Compound  Case  Theory  Force pulling the Mg back (at 50.97 fs) [eV/Å]  Force pulling the Mg back (at 64.21 fs) [eV/Å]  Force pulling the Mg back (at 77.35 fs) [eV/Å]  Force pulling the Mg back (at 95.06 fs) [eV/Å]
initially bare MgO(100), with O replaced by 2 Cl at 2.8 per nm²  recoil ejection of Mg from the surface, Mg launched straight out along the surface normal, E_recoil = 11.14 eV, 1×Mg-O + 3×Mg-Cl bonds, 0.40 Å under the highest atom, A = 1.41 nm², T = 0 K, one run  r2SCAN molecular dynamics  1.53  1.33  0.63  0.29